## surface reaction CH₃CH₂CH₂CH₃* → CH₃CH₂CH₂CH₂* + H* on the Al-terminated γ-TiAl(110) surface
harmonic transition-state theory on rev-vdW-DF2 results
remark: this method missed its lab check on barriers
log10 kf(200 °C) in s⁻¹: -2.6
log10 kf(300 °C) in s⁻¹: -0.1
log10 kf(400 °C) in s⁻¹: 1.7
common logarithm of the reaction probability per molecule striking the surface from the gas at 300 °C: -12.8

## OH-terminated amorphous SiO₂ (4.1 OH nm⁻²), reaction [C2F3O2]* + Hf(NMe2)4 → NMe2* + [C2F3O2]Hf(NMe2)3 (Hf(NMe2)4 = tetrakis(dimethylamido)hafnium) at a full inhibitor layer of CF3COOH (bound by CF3COOH + OH* → C2O2F3* + H2O; 3.4 per nm²), 1.45 nm² supercell, gas pressure 10 Pa
transition-state theory on r²SCAN+rVV10 results
remark: not checked against measurements; a higher saddle may lie on the way; from a constrained structure, not a true saddle; one patch of a glass that a learned potential made; the by-product is still bonded; the slab has a lower form; with estimated vibrations
log10 of the rate constant of the reverse reaction in s⁻¹ at 250 °C: 7.4

## C on S's site in free-standing monolayer 1T-PtS2
dielectric-dependent range-separated hybrid r²SCAN results
remark: such values missed their lab check
(0/+1) defect level above the top of the valence band: 0.24 eV
(0/+1) defect level below the bottom of the conduction band: 2.92 eV
vacuum-referenced (+1/0) charge transition level: -7.03 eV
(−1/0) defect level above the top of the valence band: 2.49 eV
(−1/0) defect level below the bottom of the conduction band: 0.67 eV
vacuum-referenced (0/-1) charge transition level: -4.77 eV

## scission of HN(CH₃)₂* into N(CH₃)₂* and H* on the (011) face of PtSi terminated by Si (axes b < a < c)
r²SCAN+rVV10//rev-vdW-DF2 results
remark: not checked against measurements
reaction energy with each species adsorbed separately: -0.50 eV

## a-InGaZnO₄ at a low density of 5.24 g/cm³, Zn atom (neighbours O at 1.94, 1.96, 1.99 and 2.12 Å; nearest metal Zn at 3.07 Å; 2.71 Å from the defect) at interstitial H (charge +1; as a hydroxyl; nearest metals In at 2.6 Å, Zn at 2.7 Å, Zn at 2.7 Å, Zn at 2.7 Å and Ga at 3.3 Å)
r2SCAN meta-GGA results
remark: such values missed their lab check; a learned potential made the glass
electric quadrupole interaction constant C_Q(⁶⁷Zn): 13.0 MHz
electric field gradient asymmetry parameter: 0.71

## hydrogen-passivated Si(100)-2×1 surface with one hydrogen atom on each dimer atom, etch step (*Si)2(*SiH)SiH + HCl(g) → (*Si)(*SiH)SiHCl + *SiH (HCl breaking the Si-Si back bond; biaxially strained by +2%), simulation box with 1.23 nm² in-plane area
RPBE//r²SCAN+rVV10 results
remark: r2SCAN+rVV10 missed its lab check on barriers
activation energy from the adsorbed state: 1.49 eV
TS energy relative to isolated reactants: 1.64 eV
Ea,rev: 1.51 eV
effective activation energy Ea,eff (greatest rise from any state to any later state): 1.64 eV

## titanium mononitride (#225), vacancy-mediated silicon diffusion, substitutional on the Ti site, paired with V_Ti
optB86b-vdW on r²SCAN geometries results
remark: not checked against measurements; activation energies built on it missed their lab check
3D migration barrier: 3.70 eV
energy of the highest solute–vacancy exchange transition state above the lowest-energy solute–vacancy pair: 1.64 eV

## fluorinated β-Ga2O3(010), with 11.6 F per nm², reaction GaBr* + F* + SiBr4(g) → GaBr2* + SiFBr3(g) at a top Ga atom (originally bonded to 3 F and 2 O), 1.37 nm² cell
ωB97M-V//r²SCAN+rVV10 results
remark: not checked against measurements; a state may be metastable; the surface is metastable, as it has a lower form
ligand-uptake reaction energy: -0.55 eV

## CH₃C(CH)OH adsorbed on the Ni/Si termination of NiSi(111)
RPBE//rev-vdW-DF2 results
remark: the same calculation in rev-vdW-DF2 missed its lab check
formation energy relative to CH₄(g), H₂O(g) and H₂(g): 3.52 eV

## free-standing 2H-MoS₂ monolayer with an adsorbed Sb atom
r²SCAN+rVV10 results
remark: such values missed their lab check
(0/+1) defect level above the top of the valence band: 0.70 eV
(0/+1) defect level below the bottom of the conduction band: 1.07 eV
vacuum-referenced (+1/0) charge transition level: -5.46 eV
(−1/0) defect level above the top of the valence band: 1.95 eV
(−1/0) defect level below the bottom of the conduction band: -0.18 eV
vacuum-referenced (0/-1) charge transition level: -4.21 eV

## clean ruthenium (0001) surface, reaction Ru(EtCp)2 → C14H17Ru* + H* (by C-H scission; Ru(EtCp)2 = bis(ethylcyclopentadienyl)ruthenium) at a full inhibitor layer of pentanenitrile (bound by BuCN → C5H8N* + ½ H2; 2.5 per nm²), 1.57 nm² supercell, gas pressure 10 Pa
transition-state theory on r²SCAN+rVV10 results
remark: not checked against measurements; an unconfirmed saddle; assumes that the H is carried off; with estimated vibrations
log10 of the net turnover frequency in s⁻¹ at 150 °C, neglecting competing reactions: 1.4
log10 of the net turnover frequency in s⁻¹ at 250 °C, neglecting competing reactions: 0.8
log10 of the net turnover frequency in s⁻¹ at 350 °C, neglecting competing reactions: 0.5

## amorphous Ga-Zn-O with Ga:Zn = 2:1, O atom (bonded to 2 Ga and 2 Zn; 3.77 Å from the defect) at interstitial H (charge +1; as a hydroxyl; nearest metals Ga at 2.4 Å, Zn at 2.5 Å, Zn at 2.5 Å, Ga at 2.7 Å and Ga at 2.8 Å)
HSE06 on r²SCAN geometries results
remark: such values missed their lab check; a learned potential made the glass; the sign means little, as η is near 1
¹⁷O QCC (C_Q): -2.50 MHz

## bare monoclinic HfO2(-111), ordered monolayer of the alcohol C12H26O (R-OH → RO* + H*, R = dodecyl, H* on a surface anion), 2.29 molecules per nm², 1 per cell
rev-vdW-DF2 results
remark: this kind of calculation missed its lab check
monolayer height, measured from the uncoated surface's highest atom to the molecules' highest atom with H omitted: 7.4 Å

## initially pristine α-Al₂O₃(0001) with HBr adsorbed at 7.3 nm⁻², periodic surface cell, 1.37 nm² in area
r²SCAN+rVV10 results
remark: a rebuilt layer, which a real surface needn't reach
E_VBM − E_vac for the upper half of the slab: -7.59 eV
E_LUMO − E_vac for the upper half of the slab: -2.71 eV

## β-Si₃N₄(0001) with surface group densities of 6.0 nm⁻² (OH) and 6.0 nm⁻² (NH), reaction OH* + EtOH → OEt* + H2O (EtOH = ethanol), 1.50 nm² of surface per supercell
optB88-vdW//r²SCAN+rVV10 results
remark: r2SCAN+rVV10 missed its lab check on barriers; the slab has a lower form
activation barrier from the adsorbed state: 2.17 eV
ETS relative to the separated reactants: 1.34 eV

## clean molybdenum (110) surface, tetrakis(dimethylamido)hafnium adsorbed on a full inhibitor layer of ethanol (bound by EtOH → C2H5O* + ½ H2; 5.9 per nm²), 1.54 nm² of surface per supercell
transition-state theory on r²SCAN+rVV10 results
remark: not checked against measurements; with estimated vibrations
decadic logarithm of the molecular desorption rate constant in s⁻¹ at 150 °C: 12.9

## polar Pca2₁ phase of ZrO₂ with 12.5 cat.% Al and F on 6.25% of anion sites, relaxed lattice parameters and positions (zero stress), one Zr₂₈Al₄O₆₀F₄ SQS, no configurational averaging
r²SCAN+rVV10 results
remark: not checked against measurements; the polar phase is strongly distorted; a more distorted form of the stress-free polar phase is lower
mean optical dielectric constant: 4.68

## gaseous CBr3, name: tribromomethyl radical
CCSD(T)//ωB97X-D3(BJ) results
AIE: 7.83 eV

## adlayer of dmap on Si-terminated NiSi2(111), 1.54 nm² cell, dmap: 1-dimethylamino-2-propoxide
RPBE//rev-vdW-DF2 results
remark: not checked against measurements; the surface itself rearranges; a forced packing, past saturation
E_form per adsorbate (average), coverage 5.2 nm⁻², gas-phase references CH₄, H₂O, NH₃ and H₂: 7.26 eV
E_form per adsorbate (average), coverage 5.9 nm⁻², gas-phase references CH₄, H₂O, NH₃ and H₂: 8.31 eV

## one CH4 molecule on free-standing graphene with a six-atom hole (one ring) whose 6 rim atoms are replaced by O, in its physisorption well
r²SCAN+rVV10 results
net spin magnetisation: 0.00 μB

## SiCl₃CH₂CHCH₂ adsorbed on the Co/Si termination of CoSi₂(110)
detailed balance with unit sticking on rev-vdW-DF2 results
remark: this method missed its lab check on binding energies
log10 k_des(200 °C) in s⁻¹: 5.2
log10 k_des(300 °C) in s⁻¹: 7.6
log10 k_des(400 °C) in s⁻¹: 9.3

## amorphous organosilicate dielectric (SiCOH) containing one -CH3 group per silicon atom (simulated as Si₂₂C₂₂O₃₃H₆₆), reaction Si-CH3 + HCl → Si-Cl + CH4 of one molecule with one Si-CH3 bond, at one 1.85 Å bond picked for a low product, with the attacked Si bonded to 2 O and 2 C, and the leaving C to 3 H and 1 Si at angles of 110°, 111° and 112° to the bond, at the transition state
r²SCAN+rVV10 results
remark: the glass is a bond-switching model
imaginary frequency ωi of the unstable mode in an otherwise rigid glass: 253 1/cm
r(Si_attacked–C_leaving): 2.24 Å
interatomic distance from the attacked Si center to the Cl of the reacting molecule: 2.93 Å
interatomic distance between the reacting molecule's Cl and the migrating H: 1.87 Å
distance between the leaving-group carbon and the transferring hydrogen: 1.21 Å

## zinc-blende phase of GaN in which calcium substitution for 12.5% of the cations is compensated by vacancies on 4.17% of the nitrogen sublattice, relaxed lattice parameters and positions (zero stress), one Ga₄₂Ca₆N₄₆ SQS, no configurational averaging
r²SCAN+rVV10 results
cell volume normalized per cation site: 23.96 Å3

## an isolated pair of neutral Li and Br atoms, lowest electronic state found, relative to the separate atoms
scalar-relativistic ωB97M-V results
remark: not checked against measurements
potential energy of interaction with the atoms 0.1 Å apart: 7370.3 eV
potential energy of interaction with the atoms 0.125 Å apart: 5120.1 eV
potential energy of interaction with the atoms 0.15 Å apart: 3709.5 eV
potential energy of interaction with the atoms 0.2 Å apart: 2118.2 eV
potential energy of interaction with the atoms 0.25 Å apart: 1324.7 eV
potential energy of interaction with the atoms 0.3 Å apart: 893.6 eV

## amorphous In-Ga-Zn oxide (In:Ga:Zn = 4:1:1), O atom (bonded to 2 In and 2 Ga; 3.69 Å from the defect) at an O vacancy (charge +2; the missing O was bonded to 3 In and 1 Zn; nearest metals Zn at 2.1 Å, In at 2.4 Å, In at 2.7 Å, In at 2.8 Å and Ga at 3.2 Å)
r2SCAN meta-GGA results
remark: not checked against measurements; a learned potential made the glass; includes a lasting rearrangement of the glass; without the cell's charged background, about 0.2 eV higher per unit of positive charge; with the core hole its sign may differ
initial-state ΔBE(O 1s) vs. the O mean in the defect-free film: 0.07 eV
ΔEB(O 1s, initial state) with respect to the same site in the defect-free cell: 0.05 eV

## RhSi (P213), interstitial Si, Si-Si dumbbell on Si's site, lowest such form found
r²SCAN + dilute-defect thermodynamics with r²SCAN vibrations results
remark: not checked against measurements
base-10 logarithm of the equilibrium number of defects per lattice site at 400 °C in the stoichiometric compound: -37.7
log10 of the equilibrium defect concentration per lattice site at 400 °C with 0.2 at.% excess Rh: -43.1
log10 of the equilibrium defect concentration per lattice site at 400 °C with 0.2 at.% excess Si: -32.2

## GeH₃–SnH₃ in an aqueous environment, unreacted, with the bond to be attacked shown as a dash
ωB97M-V/SMD//B3LYP-D4 results
Wiberg bond index of the Ge–Sn bond to the leaving group: 0.97
IAO charge on the central Ge atom: 0.16 e
net atomic charge of the leaving Sn from IAO population analysis: 0.59 e
highest occupied MO energy: -9.477 eV
LUMO energy (may be a diffuse state): 1.099 eV

## free pair of neutral zirconium and antimony atoms, lowest electronic state found, relative to the separated-atom limit
scalar-relativistic LDA results
remark: not checked against measurements
potential energy of interaction with the atoms 1.4 Å apart: 47.47 eV
potential energy of interaction with the atoms 1.5 Å apart: 31.32 eV
potential energy of interaction with the atoms 1.6 Å apart: 20.52 eV
potential energy of interaction with the atoms 1.8 Å apart: 6.902 eV
potential energy of interaction with the atoms 2 Å apart: -0.023 eV
potential energy of interaction with the atoms 2.2 Å apart: -3.131 eV

## rock salt GaN with Ca on 16.7% of the cation sites and Zr on 16.7% of the cation sites, stress-free, one quasi-random Ga32Ca8Zr8N48 cell
r²SCAN+rVV10 results
CN_eff(N): 4.1
mean bond length of nitrogen atoms: 2.082 Å

## intermediate in the aqueous cleavage of the Ge-H bond of GeH(SiH3)(OH)-H (a cluster model of SiGe) by HF, 3 further explicit waters, etchant at 1 mol/L, associative path; at this point: adduct
ωB97M-V/SMD//B3LYP-D4 results
Wiberg bond index of the Ge–H bond to the leaving group: 0.94
IAO charge on the central Ge atom: 0.67 e
net atomic charge of the leaving H from IAO population analysis: -0.09 e
new-bond Ge–F Wiberg index: 0.46

## slab model of the tetragonal ZrO₂ (101) surface (P42/nmc, free-standing, 5 cation layers), indices for (a, b, c) = (3.6, 3.6, 5.2) Å, 3 H₂O(ads) per 45 Å² on each side
one-shot HSE06 on r²SCAN+rVV10 orbitals and geometries results
remark: not checked against measurements; sensitive to the arrangement of H; the k-mesh can miss a band edge
ionisation energy (mean of both faces): 7.25 eV
mean of the top- and bottom-surface EAs: 1.27 eV
calculated band gap Eg (counting any surface states): 5.98 eV

## the gas-phase reaction Mg(OSiMe3)2 → Mg(OSiMe3) + OSiMe3
a collision-limit estimate on PBE0-D3(BJ) results
remark: not checked against measurements
upper limit of log10 k∞ (k∞ in s⁻¹) at 200 °C: -30.7
upper limit of log10 k∞ (k∞ in s⁻¹) at 300 °C: -22.0
upper limit of log10 k∞ (k∞ in s⁻¹) at 400 °C: -15.9